Relaxed structures from a DFT study of interstitial O near the interface of orthorhombic Hf0.5Zr0.5O2(100) on amorphous SiO2

They can include metastable forms and reference structures, such as a clean host or a free molecule. Learned potentials proposed many of the starting structures, and made any amorphous part.

A periodic cell (Hf25O175Si37Zr25, charge +1, net moment 1 μB), relaxed in HSE06:
262
Lattice="11.3069 0 0 0.0483 11.343 0 0 0 25.8547" pbc="T T T"
O 9.662 7.992 0.035
O 2.87 6.003 0.134
O 11.169 10.255 0.089
O 6.717 1.077 0.168
O 4.939 7.638 0.199
O 9.288 1.883 0.312
O 0.323 6.794 0.336
O 7.24 8.85 0.287
O 4.876 4.129 0.407
O 2.423 10.913 0.366
Hf 1.084 4.979 0.937
Zr 2.39 1.819 0.963
Zr 9.109 4.13 0.956
Hf 3.516 9.261 0.959
Zr 4.615 5.84 1.285
Zr 11.235 8.597 1.251
Zr 6.8 10.713 1.274
Hf 5.884 2.775 1.358
Hf 8.2 7.398 1.419
Hf 10.423 0.582 1.469
O 4.222 1.597 1.8
O 8.736 10.744 1.799
O 10.907 3.755 1.862
O 6.552 6.225 1.876
O 1.818 8.503 1.88
O 7.651 3.35 2.426
O 5.263 10.087 2.367
O 0.903 1.068 2.47
O 2.001 3.38 2.457
O 3.146 5.565 2.621
O 8.857 5.61 2.6
O 4.085 7.881 2.573
O 9.84 7.94 2.593
O 6.465 1.019 2.756
O 10.958 10.233 2.757
O 0.682 6.193 2.931
O 5.267 4.015 3.004
O 7.431 8.682 3.039
O 9.784 1.686 3.099
O 3.002 10.76 3.094
Zr 4.576 0.508 3.628
Zr 0.251 2.841 3.613
Zr 7.019 5.111 3.645
Zr 2.365 7.319 3.595
Hf 5.518 8.556 3.836
Zr 9.174 9.681 3.829
Hf 7.945 1.869 4.005
Hf 3.417 4.083 4.005
Hf 10.289 6.287 4.02
Hf 1.23 10.872 3.994
O 5.639 6.424 4.381
O 3.502 1.996 4.478
O 10.354 4.24 4.542
O 1.24 8.797 4.515
O 8.155 11.25 4.577
O 0.511 1.27 5.043
O 5.209 10.319 5.047
O 7.298 3.593 5.078
O 2.756 5.823 5.106
O 9.652 8.02 5.071
O 1.68 3.548 5.241
O 8.468 5.808 5.23
O 3.891 8.118 5.213
O 6.147 1.401 5.333
O 10.687 10.361 5.333
O 6.654 8.199 5.61
O 4.641 4.262 5.74
O 0.217 6.517 5.725
O 2.522 11.097 5.723
O 9.177 2.058 5.775
O 7.617 9.228 5.786
Zr 4.586 6.362 6.24
Zr 2.33 1.8 6.278
Zr 9.129 4.072 6.303
Zr 0.094 8.615 6.274
Zr 6.861 11.13 6.35
Hf 10.374 0.651 6.624
Hf 1.387 5.134 6.648
Hf 3.701 9.693 6.604
Hf 5.847 2.965 6.688
Hf 8.197 7.32 6.659
O 6.435 6.103 7.12
O 4.143 1.763 7.228
O 10.963 4.004 7.197
O 1.947 8.612 7.16
O 8.672 10.985 7.29
O 0.844 1.143 7.603
O 7.644 3.461 7.749
O 3.165 5.69 7.679
O 9.94 7.976 7.694
O 5.47 10.271 7.693
O 4.309 8.006 7.845
O 8.826 5.7 7.877
O 11.033 10.233 7.85
O 6.513 1.221 8.002
O 2.008 3.413 7.955
O 0.788 6.303 8.345
O 7.538 8.518 8.36
O 3.105 10.839 8.373
O 9.8 1.823 8.451
O 5.255 3.97 8.467
Zr 6.948 5.234 8.933
Zr 2.518 7.446 8.851
Zr 9.227 9.754 8.874
Zr 4.736 0.663 8.987
Zr 0.199 2.918 8.956
Hf 1.241 10.856 9.125
Hf 10.264 6.453 9.22
Hf 5.728 8.725 9.287
Hf 7.96 1.956 9.359
Hf 3.434 4.063 9.353
O 5.714 6.654 9.688
O 1.261 8.794 9.717
O 10.399 4.419 9.894
O 3.566 1.995 10.024
O 8.321 11.303 10.021
O 0.657 1.244 10.109
O 2.755 5.847 10.248
O 9.641 8.192 10.267
O 7.328 3.722 10.426
O 8.452 5.995 10.412
O 10.73 10.412 10.368
O 5.074 10.472 10.365
O 3.886 8.223 10.536
O 6.219 1.462 10.639
O 1.643 3.55 10.644
O 7.036 9.01 10.941
O 0.118 6.656 11.04
O 4.691 4.343 11.063
O 2.287 10.902 11.052
O 9.18 2.244 11.154
Zr 4.478 6.42 11.447
Zr 0.114 8.755 11.444
Zr 2.18 1.583 11.515
Zr 9.055 4.306 11.518
Hf 9.995 0.451 11.673
Zr 6.801 11.005 11.701
Hf 1.233 5.256 11.845
Hf 8.239 7.581 11.829
Hf 5.923 3.068 12.102
O 6.411 6.403 12.145
Hf 3.561 9.66 12.096
O 1.938 8.438 12.389
O 10.874 4.003 12.537
O 0.276 1.495 12.614
O 8.488 11.168 12.642
O 2.998 5.852 12.803
O 3.488 0.889 12.936
O 9.891 8.214 12.864
O 10.976 10.337 12.949
O 8.794 5.834 12.999
O 6.105 1.293 13.14
O 4.649 7.778 13.138
O 5.234 10.399 13.146
O 7.455 3.846 13.227
O 1.894 3.265 13.284
Si 0.277 2.875 13.435
O 4.51 3.372 13.55
O 7.312 8.315 13.518
Si 6.126 7.272 13.558
Si 4.827 0.53 13.796
O 0.816 5.862 13.765
Si 10.312 9.291 14.022
O 2.575 9.792 13.95
Si 7.819 5.187 14.151
Si 2.294 6.121 14.307
Si 3.166 3.496 14.392
O 6.491 6.057 14.604
O 0.274 8.67 14.794
O 11.015 2.682 14.88
Si 1.839 8.891 15.103
O 9.206 9.61 15.146
O 2.923 4.893 15.15
O 2.557 7.447 15.165
O 4.751 0.68 15.414
O 2.853 2.345 15.484
O 8.688 5 15.489
O 0.342 0.307 15.977
Si 11.028 1.769 16.215
Si 4.092 1.832 16.388
O 5.037 3.154 16.54
O 9.521 7.353 16.455
O 9.48 1.57 16.616
Si 9.242 8.942 16.644
O 1.841 9.607 16.563
Si 9.399 5.77 16.739
O 10.788 5.006 17.065
Si 0.594 10.495 17.117
O 0.514 2.626 17.328
O 7.468 3.066 17.329
O 10.522 9.651 17.365
O 7.833 9.161 17.456
Si 6.013 3.583 17.762
O 3.661 1.39 17.885
Si 8.667 2.164 17.878
Si 11.057 3.806 18.137
O 6.073 5.159 18.148
O 8.607 5.569 18.111
O 0.944 11.273 18.491
O 8.049 0.944 18.718
O 9.705 3.095 18.711
Si 7.101 8.918 18.917
Si 7.314 5.807 19.01
O 5.528 2.75 19.053
O 5.487 9.072 19.194
O 7.311 7.377 19.3
Si 4.229 1.843 19.358
O 0.637 4.315 19.354
O 1.273 6.878 19.692
O 7.826 9.947 19.93
Si 8.474 0.055 19.995
Si 0.347 10.922 19.958
O 10.104 11.26 20.012
O 0.555 9.345 20.074
O 4.678 0.528 20.152
O 3.269 2.652 20.397
O 7.437 5.046 20.418
Si 1.137 5.421 20.385
O 3.091 8.693 20.397
Si 1.554 8.21 20.572
Si 4.695 8.783 20.605
O 2.598 5.075 20.945
O 1.003 0.395 21.143
O 5.055 4.341 21.236
O 8.049 0.849 21.31
O 5.215 7.439 21.346
Si 3.542 3.889 21.444
Si 4.674 0.149 21.73
Si 6.567 4.59 21.697
O 0.148 5.528 21.667
O 5.041 9.922 21.704
O 1.078 7.926 22.099
O 7.215 3.227 22.244
O 3.258 0.409 22.409
Si 7.253 1.636 22.436
O 5.765 1.022 22.537
Si 1.679 0.622 22.578
O 6.503 5.745 22.833
Si 0.435 6.621 22.833
Si 5.482 7.004 22.884
O 3.337 3.644 23.039
O 1.369 2.098 23.17
O 4.093 6.666 23.627
O 10.397 6.79 23.704
O 1.194 10.903 23.695
O 8.084 1.4 23.808
O 6.197 8.19 23.751
O 1.601 6.188 23.85
Si 2.475 2.829 24.143
Si 2.827 6.917 24.627
O 3.281 1.729 24.993
O 2.661 8.45 25.116
Si 5.887 8.668 25.243
Si 7.921 1.913 25.301
Si 10.181 6.458 25.291
Si 1.097 11.093 25.279
O 1.841 3.566 25.501
O 10.668 4.809 25.533
O 5.2 10.09 25.602
O 7.436 3.413 25.659
O 0.557 1.211 25.813
O 8.635 5.907 25.851

A periodic cell (Hf25O175Si37Zr25, charge -1, net moment 1 μB), relaxed in HSE06:
262
Lattice="11.3069 0 0 0.0483 11.343 0 0 0 25.8547" pbc="T T T"
O 9.682 7.988 0.039
O 6.714 1.089 0.136
O 2.891 6.007 0.128
O 11.18 10.241 0.089
O 4.949 7.638 0.219
O 9.296 1.867 0.298
O 0.357 6.806 0.326
O 7.248 8.852 0.309
O 4.882 4.139 0.39
O 2.43 10.921 0.373
Zr 2.387 1.817 0.976
Zr 9.132 4.133 0.956
Hf 1.118 5.002 0.986
Hf 3.539 9.296 1.037
Hf 5.88 2.779 1.345
Zr 4.628 5.841 1.306
Zr 11.252 8.595 1.273
Zr 6.804 10.742 1.268
Hf 8.216 7.384 1.418
Hf 10.418 0.568 1.485
O 4.23 1.576 1.767
O 6.588 6.171 1.824
O 8.724 10.731 1.783
O 10.93 3.748 1.855
O 1.838 8.493 1.884
O 7.66 3.345 2.41
O 5.309 10.065 2.381
O 0.912 1.059 2.462
O 2.012 3.365 2.46
O 3.126 5.551 2.603
O 8.889 5.595 2.572
O 4.109 7.88 2.598
O 9.852 7.931 2.59
O 6.461 1.033 2.739
O 10.954 10.232 2.757
O 0.687 6.179 2.908
O 5.266 3.985 2.976
O 3.014 10.73 3.04
O 9.791 1.698 3.081
O 7.447 8.565 3.091
Zr 4.591 0.487 3.626
Zr 0.258 2.835 3.62
Zr 7.037 5.095 3.623
Zr 2.392 7.321 3.627
Hf 5.555 8.511 3.912
Zr 9.153 9.629 3.888
Hf 7.954 1.874 4.012
Hf 3.442 4.078 4.014
Hf 10.31 6.275 4.019
Hf 1.237 10.852 3.986
O 5.575 6.336 4.279
O 3.516 1.982 4.448
O 10.349 4.239 4.534
O 1.223 8.791 4.49
O 8.178 11.273 4.522
O 0.521 1.255 5.02
O 5.199 10.312 5.019
O 7.302 3.592 5.072
O 2.782 5.803 5.101
O 9.713 7.979 5.059
O 1.691 3.537 5.233
O 8.434 5.833 5.186
O 3.807 8.112 5.175
O 6.187 1.366 5.337
O 10.693 10.352 5.34
O 4.65 4.236 5.736
O 0.261 6.497 5.702
O 7.841 9.289 5.74
O 2.542 11.088 5.688
O 9.204 2.076 5.763
O 6.285 8.032 5.815
Zr 4.638 6.383 6.219
Zr 2.343 1.787 6.268
Zr 9.125 4.103 6.309
Zr 0.096 8.599 6.286
Zr 6.904 11.047 6.327
Hf 10.381 0.657 6.625
Hf 8.076 7.389 6.591
Hf 3.716 9.677 6.591
Hf 5.867 2.943 6.687
Hf 1.418 5.13 6.656
O 6.432 5.973 7.113
O 1.956 8.603 7.14
O 4.152 1.75 7.185
O 10.972 4.009 7.181
O 8.693 11.04 7.325
O 0.857 1.145 7.58
O 5.465 10.274 7.641
O 3.197 5.693 7.678
O 9.916 7.989 7.667
O 7.673 3.437 7.75
O 8.808 5.717 7.842
O 11.053 10.236 7.841
O 2.025 3.412 7.948
O 4.305 8.011 7.852
O 6.529 1.207 8
O 0.791 6.301 8.331
O 7.536 8.545 8.351
O 3.108 10.836 8.36
O 9.826 1.816 8.455
O 5.265 3.906 8.483
Zr 0.211 2.914 8.949
Zr 6.96 5.212 8.937
Zr 2.535 7.45 8.854
Zr 9.258 9.749 8.87
Zr 4.756 0.666 8.96
Hf 1.255 10.833 9.132
Hf 10.239 6.454 9.174
Hf 5.73 8.731 9.281
Hf 7.973 1.938 9.357
Hf 3.446 4.059 9.356
O 5.72 6.63 9.679
O 1.247 8.783 9.661
O 10.358 4.391 9.842
O 3.567 1.988 10.014
O 8.349 11.302 10.034
O 0.701 1.234 10.083
O 9.628 8.185 10.25
O 5.204 10.497 10.239
O 2.759 5.854 10.255
O 7.34 3.714 10.433
O 8.447 5.995 10.404
O 10.749 10.402 10.362
O 3.92 8.23 10.549
O 1.638 3.568 10.641
O 6.231 1.476 10.651
O 0.042 6.588 11.01
O 7.04 8.984 10.956
O 4.692 4.339 11.067
O 2.302 10.859 11.12
O 9.199 2.242 11.156
Zr 4.483 6.433 11.439
Zr 0.156 8.694 11.439
Zr 2.196 1.565 11.509
Zr 9.079 4.304 11.492
Hf 9.974 0.422 11.664
Zr 6.763 10.99 11.688
Hf 1.256 5.294 11.846
Hf 8.259 7.585 11.829
Hf 5.93 3.067 12.109
O 6.412 6.412 12.151
O 1.837 8.271 12.306
Hf 3.372 9.523 12.311
O 10.89 4.021 12.524
O 0.283 1.506 12.587
O 8.465 11.154 12.634
O 3.027 5.846 12.83
O 9.916 8.206 12.886
O 10.978 10.357 12.945
O 3.47 1.011 12.983
O 8.801 5.832 12.994
O 5.178 10.419 13.087
O 6.088 1.294 13.15
O 7.469 3.837 13.238
O 4.643 7.768 13.18
O 1.909 3.293 13.278
Si 0.299 2.885 13.4
O 7.318 8.314 13.535
O 4.548 3.435 13.582
Si 6.133 7.271 13.563
Si 4.795 0.53 13.785
O 0.822 5.877 13.772
Si 10.351 9.304 14.016
Si 7.828 5.184 14.139
O 2.732 9.882 14.19
Si 2.296 6.151 14.317
Si 3.179 3.531 14.383
O 6.506 6.054 14.611
O 0.319 8.759 14.832
O 11.052 2.683 14.857
O 9.22 9.613 15.134
O 2.911 4.913 15.169
O 2.54 7.464 15.204
Si 1.891 8.954 15.184
O 4.76 0.682 15.417
O 2.872 2.383 15.49
O 8.698 5.009 15.49
O 0.364 0.307 15.99
Si 11.072 1.783 16.191
Si 4.105 1.839 16.373
O 9.523 7.367 16.473
O 9.519 1.601 16.598
O 5.073 3.145 16.552
Si 9.227 8.958 16.627
Si 9.408 5.781 16.731
O 1.796 9.571 16.706
O 10.802 5.027 17.066
Si 0.555 10.507 17.154
O 0.549 2.653 17.306
O 7.5 3.058 17.361
O 7.801 9.164 17.427
O 10.46 9.695 17.397
Si 6.039 3.568 17.772
O 3.67 1.408 17.883
Si 8.719 2.164 17.874
Si 11.09 3.822 18.122
O 8.624 5.566 18.113
O 6.089 5.146 18.159
O 0.794 0.01 18.511
O 8.136 0.919 18.702
O 9.751 3.096 18.713
Si 7.09 8.918 18.891
Si 7.329 5.806 19.006
O 5.553 2.739 19.069
O 5.48 9.072 19.192
O 0.666 4.335 19.345
O 7.309 7.379 19.277
Si 4.237 1.849 19.355
O 1.303 6.892 19.693
O 7.812 9.941 19.911
Si 8.472 0.04 20.008
O 0.613 9.37 20.033
Si 0.337 10.941 19.99
O 4.669 0.53 20.153
O 10.087 11.202 20.16
O 3.289 2.665 20.401
O 7.454 5.067 20.427
Si 1.163 5.435 20.385
O 3.118 8.693 20.435
Si 1.575 8.226 20.572
Si 4.721 8.794 20.623
O 2.623 5.086 20.942
O 1.012 0.416 21.159
O 5.071 4.356 21.243
O 7.978 0.86 21.281
O 5.258 7.459 21.363
Si 3.558 3.898 21.456
Si 4.674 0.164 21.735
Si 6.581 4.612 21.706
O 0.175 5.543 21.666
O 5.077 9.944 21.708
O 1.051 7.96 22.083
O 7.229 3.247 22.245
O 3.256 0.397 22.41
Si 7.238 1.655 22.439
O 5.74 1.066 22.544
Si 1.683 0.636 22.6
O 6.523 5.761 22.843
Si 0.453 6.643 22.837
Si 5.505 7.025 22.909
O 3.346 3.653 23.044
O 1.379 2.118 23.171
O 4.112 6.69 23.631
O 10.414 6.791 23.704
O 1.195 10.912 23.703
O 8.089 1.405 23.791
O 1.638 6.235 23.831
O 6.217 8.206 23.776
Si 2.484 2.841 24.163
Si 2.852 6.952 24.65
O 3.282 1.723 24.984
O 2.693 8.478 25.138
Si 7.932 1.92 25.292
Si 10.21 6.458 25.299
Si 5.892 8.673 25.275
Si 1.103 11.089 25.295
O 1.858 3.575 25.516
O 10.703 4.819 25.544
O 7.459 3.422 25.637
O 5.21 10.099 25.614
O 0.556 1.208 25.812
O 8.659 5.903 25.83
